r2SCAN on r2SCAN+rVV10 geometries run on bare Mo(110) surface, Mo atom (in F4Mo; bonded to 4 F, and to Mo of the surface) of reacted MoF6 (split into F4Mo (on Mo) and 2 × F (on Mo)), θ = 0.89 nm⁻² (remark: other products may be lower) finished: ground-state q_Bader(Mo) = 1.49 e, Mo Bader charge (core-hole state, incl. hole charge) = 1.13 e, Bader electrons gained by the adsorbate upon core-hole creation (overestimates the charge transfer) = 1.27